{"compound": "aluminium nitride (AlN)", "system": "complex formed by a Li dopant on an Al site and a N vacancy, charge 0, spin 1/2, about Cs symmetry, nucleus: N with 4 Al at 1.85 to 1.91 Å, 1.85 Å from the atom with the most spin, mean of 2 alike, the lower in isotropic coupling's size of 2 such", "method": "HSE06", "p-orbital spin population in the atom's PAW sphere [electrons]": 0.018}
{"compound": "monoclinic HfO2", "space_group": "P21/c", "system": "Si on Hf's site next to Ta on Hf's site, charge 0, spin 1/2, about C1 symmetry, nucleus: O with 1 Ta at 2.04 Å and 2 Hf at 2.10 to 2.14 Å, 2.77 Å from the atom with the most spin", "method": "HSE06", "p-orbital spin population in the atom's PAW sphere [electrons]": 0.015}
{"compound": "alpha-Al2O3", "space_group": "R-3c", "system": "F on O's site next to La on Al's site, charge 0, spin 1/2, about C1 symmetry, nucleus: O with 4 Al at 1.87 to 2.01 Å, 2.01 Å from the atom with the most spin", "method": "HSE06", "remark": "this charge is never the stable one", "p-orbital spin population in the atom's PAW sphere [electrons]": 0.018}
{"compound": "monoclinic zirconium(IV) oxide", "space_group": "No. 14", "system": "complex formed by a Ge dopant on a Zr site and an O vacancy, charge +1, spin 1/2, on the O site with 3 Zr at a mean 2.09 Å, about C1 symmetry, nucleus: O with 1 Ge at 1.87 Å and 3 Zr at 2.19 to 2.34 Å, 1.87 Å from the atom with the most spin", "method": "HSE06", "remark": "this charge is never the stable one", "p-orbital spin population in the atom's PAW sphere [electrons]": 0.018}